[HSE06 on r2SCAN geometries] amorphous InGaZnO4, O atom (bonded to 2 In and 1 Zn; 2.81 Å from the defect) at an O vacancy holding one H (charge -1; as H on metal; the missing O was bonded to 1 In, 1 Ga and 2 Zn; nearest metals Ga at 1.7 Å, Zn at 2.0 Å, Zn at 2.4 Å, In at 3.1 Å and Ga at 3.2 Å) (remark: such values missed their lab check; a learned potential made the glass; it may ionize in a larger cell; metals trap two of the electrons, and in HSE06 such forms are almost never as stable as charge +1; the sign means little, as η is near 1): ¹⁷O NMR quadrupolar coupling parameter C_Q = 5.59 MHz